compound & symmetry & system & functional & remark & result \\
\hline
amorphous In-Zn-O with In:Zn = 1:3 & - & O atom (bonded to 1 In and 3 Zn; 3.08 Å from the defect) at an O vacancy (charge +2; the missing O was bonded to 1 In and 3 Zn; nearest metals Zn at 2.4 Å, In at 2.4 Å, Zn at 2.5 Å, Zn at 2.7 Å and Zn at 2.9 Å) & HSE06 on r2SCAN geometries & such values missed their lab check; a learned potential made the glass & ¹⁷O quadrupole coupling constant (C_Q) 2.46 MHz \\
cubic Y2O3 & Ia-3 & Al on Y's site next to interstitial O, charge +1, spin 1/2, on the Y site with 6 O at a mean 2.28 Å, about C1 symmetry, nucleus: Al with 5 O at 1.82 to 2.09 Å, part of the defect, 3.03 Å from the atom with the most spin & DFT-HSE06 & this charge is never the stable one; the isotropic part lacks core polarization & ²⁷Al Fermi contact coupling A$_{iso}$ -4.91 MHz; b(²⁷Al) = (A$_{∥}$ − A$_{iso}$)/2 0.44 MHz \\